Computed values

Ta3ZrNb2Sn2 (space group Pmm2) by DFT (PBEsol) → enthalpy of formation -0.1 eV atom⁻¹
Ge7C (space group P-43m) by PET-OMat-S (machine-learned potential) → enthalpy of formation 0.3 eV atom⁻¹
monoclinic Ru2NiPt3Al6 (space group Cm) by SCAN (remark: doubtful: it includes the strain energy of another functional's geometry) → enthalpy of formation -1.1 eV atom⁻¹
ordered W0.5Mo0.5AsI, 2D slab by r2SCAN meta-GGA (remark: doubtful: it includes the strain energy of another functional's geometry) → enthalpy of formation 0.1 eV atom⁻¹